Computed values

When TlCdN3O6 in R3 is calculated with SevenNet-l3i5 (machine-learned potential), the formation energy from the elements is -0.47 eV/atom.
When 3R-MoS2 in R3m (+4.5% shear strain between [1-100] and [0001]) is calculated with PET-OMAD-S+D3(BJ) (machine-learned potential), the strain energy Es is 3.468 meV per atom and the shear stress τ is 1.634 GPa.
We ran mBEEF on ordered ScAs0.5Sb0.5 in R-3m and found that its volume is 22.9 Å³ per atom.
We ran MACE-MPA-0 (machine-learned potential) on BiSnCu2In in C2/m and found that its volume is 22.7 Å³ per atom.